Computed values

gas-phase reaction In(NHMe)3 → In(NHMe)2 + NHMe by ωB97M-V//PBE0-D3(BJ) (remark: not checked against measurements) => bond dissociation enthalpy at 298 K 262.4 kJ/mol, Gibbs energy of reaction at 298 K and 1 bar 210 kJ/mol, Gibbs energy of reaction at 500 K and 1 bar 173 kJ/mol, Gibbs energy of reaction at 700 K and 1 bar 135 kJ/mol
bare anatase TiO2(101), ordered monolayer of the phosphonic acid C8H19O3P (R-PO(OH)2 → RPO3H* + H*, R = octyl, H* on a surface anion), 2.58 molecules per nm², 1 per cell by r2SCAN+rVV10 on rev-vdW-DF2 geometries (remark: not checked against measurements) => reaction energy per molecule (from the uncoated surface and the gas, negative if favourable) -3.07 eV
InP (F-43m) with 6.25% of the In atoms replaced by Ge (1.2×10²¹ cm⁻³), ordered doping with neutral centers, lattice parameters constrained to undoped r2SCAN+rVV10 values, excluding spin-orbit coupling by HSE06 on r2SCAN geometries (remark: not checked against measurements) => calculated band gap of the undoped host 1.393 eV
amorphous InGaZnO$_{4}$, O atom (bonded to 2 Ga and 1 Zn at 1.83 to 1.91 Å), pristine structure from quench run 6 by DFT-r2SCAN (remark: such values missed their lab check; a learned potential made the glass) => quadrupole coupling C_Q of ¹⁷O 5.37 MHz, field-gradient asymmetry η 0.44
crystalline Si(110) with a nitrided SiO$_{2}$ overlayer, Si atom (bonded to 1 H at 1.49 Å and 3 Si at 2.34 to 2.37 Å; 0.7 Å into the Si from the interface) in a stack by HSE06 ΔSCF (remark: atoms' shifts narrowly missed their lab check; one small model of the interface; the frozen core made Si's shifts 12% too large in test molecules) => core-level Si 2p binding-energy shift (relative to the mean line inside the Si) -0.06 eV
TiCpCl adsorbed on Si-terminated TiSi(210) (axes b < c < a) by rev-vdW-DF2 => shortest bond from adsorbate Ti to surface Si 2.46 Å, shortest bond from adsorbate Ti to surface Ti 2.98 Å, shortest bond from adsorbate C to surface Ti 2.63 Å, shortest bond from adsorbate Cl to surface Ti 2.45 Å, longest Ti-C bond length within the adsorbate 2.38 Å, longest C-C bond length within the adsorbate 1.43 Å
a-SiO$_{2}$ slab with 4.1 surface OH per nm², reaction O-H* + Hf(MeCp)2Me(OMe) → O-Hf(MeCp)2(OMe)* + CH4 (Hf(MeCp)2Me(OMe) = methoxo(methyl)bis(methylcyclopentadienyl)hafnium) at a full inhibitor layer of butylphosphonic acid (bound by BuPO3H2 + OH* → PC4H10O3* + H2O; 3.4 per nm²), less one molecule per cell,, lateral cell area: 1.45 nm² by r2SCAN+rVV10 (remark: not checked against measurements; a spectator ligand has slipped on or left its metal; one patch of a glass that a learned potential made; the slab has a lower form) => transition-state energy (relative to the separated reactants) 0.54 eV, activation barrier (from the adsorbed state) 1.40 eV, shift of the transition-state energy by the inhibitor (inhibited less uninhibited surface, each at its best site) 1.28 eV, reaction energy (from the separated reactants to the adsorbed products) -0.97 eV, reaction energy (from the separated reactants to the separated products) -1.09 eV
transition state for the gas-phase abstraction reaction MoCl$_{4}$ + SiH$_{3}$ → MoCl$_{3}$ + SiH$_{3}$Cl, quartet path by ωB97X-D3(BJ) => Mo-Cl distance (breaking bond) 2.32 Å, Mo-Cl Mayer bond order (breaking bond) 0.80, Si-Cl distance (forming bond) 2.48 Å, Si-Cl Mayer bond order (forming bond) 0.45
fluorinated m-HfO$_{2}$($\bar{1}$11) with 18.3 F/nm², ligand transfer F* + BCl3 → Cl* + BFCl2, which hands Cl to a top Hf atom (originally bonded to 5 F and 3 O), lateral cell area of 1.31 nm² by r2SCAN+rVV10 (remark: not checked against measurements; the starting site has a lower form; the surface is metastable, as it has a lower form) => adsorption energy before reaction (negative if bound) -0.44 eV, reaction energy (from the separated reactants to the separated products, in the surface's lowest form found) -0.18 eV
cubic Cu (Fm$\bar{3}$m), B step edge (close-packed, triangular microfacet) on the (111) face, unreconstructed, monatomic step, from vicinal (221), terrace width 7.3 Å by DFT-PBEsol => lowering of the step energy by relaxation (per period) 42 meV, number of missing neighbours per period (within 3.03 Å, beyond the terraces') 2, step period 2.52 Å, step height 2.06 Å
tetragonal AlRe$_{2}$ (I4/mmm), antisite aluminum on the rhenium sublattice (Al$_\text{Re}$) by r2SCAN + dilute-defect thermodynamics with r2SCAN vibrations (remark: not checked against measurements) => log10 of the equilibrium concentration per lattice site at 400 °C (stoichiometric crystal) -10.0, log10 of the equilibrium concentration per lattice site at 400 °C (0.2 at.% excess Al) -2.7, log10 of the equilibrium concentration per lattice site at 400 °C (0.2 at.% excess Re) -17.2
gaseous MoMeCl2, name: dichloro(methyl)molybdenum by ωB97M-V//ωB97X-D3(BJ) => Mo 4d share of the extra electron's orbital in the relaxed anion 75 %, Cl 3p share of the extra electron's orbital in the relaxed anion 18 %, root-mean-square radius of the extra electron's orbital in the relaxed anion 1.6 Å
decomposition of surface-bound cyclopentadienyl into an adsorbed CCHCHCHCH ring and one hydrogen adatom on the aluminum-terminated (110) face of Al$_{3}$Ti by rev-vdW-DF2 (remark: not checked against measurements) => reaction energy (each species adsorbed separately) 0.50 eV
bcc W(110) / 4 atomic planes of hcp Ti(0001) / fcc Cu(111) junction, bottom layer first, near-coincidence cell with 10, 9 and 12 surface unit cells, strain no more than 2.2%, twist angles between neighbouring crystals' close-packed directions θ$_{1}$ = 0°, θ$_{2}$ = 29° by PBEsol+SOC + Landauer transport (remark: the same calculation in r2SCAN missed its lab check on sharp joins of pure metals; an idealized interface) => specific resistance 5.63 fΩ m², mean electron reflection probability (incident from the lower W) 81.0 %, mean electron reflection probability (incident from the upper Cu) 86.6 %, Landauer conductance per area 0.1490 ×10¹⁵ S/m²
oxygen vacancy with incorporated chlorine near the interface of amorphous SiO$_{2}$ on amorphous InGaZnO$_{4}$, model 2, 2.3 Å into the a-InGaZnO$_{4}$ from interface 1 by DFT-HSE06 (remark: one site in one model; not checked against measurements) => binding energy (positive if bound) relative to a free Cl atom (charge +1 before and after) 3.64 eV
hexagonal ZrCl$_{3}$ (P6$_{3}$/mcm) by optB88-vdW//rev-vdW-DF2 (remark: has imaginary modes; open d shells are described poorly without a U; only collinear orders in a small cell were searched) => net magnetic moment per formula unit 0.14 μB, largest atomic moment 0.11 μB
HfSiO4 (I41/amd), Al on Si's site, charge +1, spin 1, about C2 symmetry, nucleus: Hf with 8 O at 2.05 to 2.29 Å, 2.19 Å from the atom with the most spin, mean of 2 alike by PBEsol on HSE06 geometries (remark: a lower, rearranged state exists; not a gapped ground state in this method) => net spin on the atom (in its Voronoi cell) -0.007 electrons
C_i at the asymmetric Σ27 GB of fcc Rh, (1 $\bar{4}$ 1)/($\bar{1}$1 $\bar{4}$ 5), θ = 35.4°, site ranked 117 of 129 by stability with a machine-learned interatomic potential (1 = most stable), 1.09 solute atoms/nm² by RPBE (remark: not checked against measurements) => segregation energy from its most stable site in bulk Rh (negative if bound) 0.75 eV
TiN(111) capped with a complete NH layer in place of the next N layer, reaction N-H* + HfCl4 → N-HfCl3* + HCl, lateral cell area: 0.93 nm² by r2SCAN+rVV10 => H-Cl distance at the transition state (a bond that the reaction forms) 1.49 Å, Hf-N distance at the transition state (a bond that the reaction forms) 2.20 Å, N-H distance at the transition state (a bond that the reaction breaks) 1.45 Å, Hf-Cl distance at the transition state (a bond that the reaction breaks) 3.41 Å, lower bound on the transition state's imaginary frequency 618 cm-1, zero-point correction to the transition-state energy (relative to the separated reactants) -0.11 eV
bare Ru(0001) surface, reaction Ta(NtBu)(NMe2)3 → Ta(NtBu)(NMe2)2* + NMe2* (Ta(NtBu)(NMe2)3 = (tert-butylimido)tris(dimethylamido)tantalum) at a full inhibitor layer of (dimethylamino)trimethylsilane (bound by SiMe3(NMe2) → SiC5H14N* + ½ H2; 1.9 per nm²), less one molecule per cell,, lateral cell area: 1.57 nm² by r2SCAN+rVV10 (remark: an unconfirmed saddle) => Bader charge of the reacting Ta atom at the transition state 2.31 e, Bader charge of the reacting N atom at the transition state -1.15 e
polar orthorhombic (Pca21) HfO$_{2}$ with 50% Zr on the cation sites, the dopants filling adjacent cation planes in turn, normal to the b axis, no external stress, supercell composition Hf$_{16}$Zr$_{16}$O$_{64}$ by r2SCAN+rVV10 => mean Born effective charge of Zr 5.31 e, mean Born effective charge of Hf 5.27 e, mean Born effective charge of O -2.65 e
tetragonal MoSi$_{2}$ (I4/mmm), C11b, held at P = −2 GPa (hydrostatic tension) by RPBE => lattice constant a 3.241 Å, lattice constant c 7.923 Å; vs measured: MoSi2 (α, tetragonal, I4/mmm) at ambient pressure: a = 3.202, c = 7.843 Å
GaN:Ge (P63mc, [Ge] = 1.2×10²¹ cm⁻³, 2.78% of Ga sites), periodic neutral impurities, r2SCAN lattice of the undoped host, spin-orbit coupling neglected by HSE06 on r2SCAN geometries (remark: not checked against measurements) => shift of the valence band edge on doping (aligned at the host's cores) -0.045 eV, spectral weight kept by the valence band edge 97 %, share of the valence band edge on Ge 0.2 %, shift of the conduction band edge on doping (aligned at the host's cores) -0.217 eV, spectral weight kept by the conduction band edge 99 %, share of the conduction band edge on Ge 2.4 %
YF$_{3}$ (010), reaction Y(NH3)2* + 3 F* → Y vacancy + YF3(NH3)2(g) at a top Y atom (originally bonded to 8 F), lateral cell area of 1.66 nm² by ωB97M-V//r2SCAN+rVV10 (remark: not checked against measurements; a state may be metastable) => desorption energy of the etch product 4.70 eV